* RbO3 in P21/c: r²SCAN average Bader charge of Rb 0.89 e, average Bader charge of O -0.30 e
* trigonal RbPbVCl₆ in No. 149: r2SCAN+U+rVV10 net magnetization 0.22 Bohr magnetons per atom
* Ca2Pt3Al in R-3m: r²SCAN heat of formation -1.11 eV/atom
* trigonal RbNaTiBr₆ in No. 149: r2SCAN+rVV10 Na quadrupolar coupling magnitude 0.619 MHz, highest nuclear quadrupole resonance frequency of sodium 0.310 MHz, Vzz at the Ti nucleus -0.35 ×10²¹ V/m², asymmetry parameter η of the Ti EFG tensor 0.00, Ti quadrupolar coupling magnitude 2.08 MHz, highest nuclear quadrupole resonance frequency of titanium 0.446 MHz